First-principles data

formula, system, method, remark, result
rutile TiO2 with 3 B for Ti and 1 interstitial B in 16 formula units, "lowest arrangement found, stress-free, space group P1", r²SCAN+rVV10, not checked against measurements; the rutile cell can't hold a distortion that may lower it, mean bond distance around Ti 1.934 Å; shortest Ti–ligand distance 1.754 Å; Ti effective coordination number 5.4; largest deviation of Ti from its ideal lattice site 0.34 Å; mean bond distance around B 1.409 Å; shortest B–ligand distance 1.355 Å
anatase TiO2 with 1 V for Ti and 1 N for O in 16 formula units, "lowest arrangement found, stress-free, space group Pm", r²SCAN+rVV10, not checked against measurements, mean bond distance around Ti 1.945 Å; shortest Ti–ligand distance 1.823 Å; Ti effective coordination number 5.9; largest deviation of Ti from its ideal lattice site 0.14 Å; mean bond distance around V 1.828 Å; shortest V–ligand distance 1.642 Å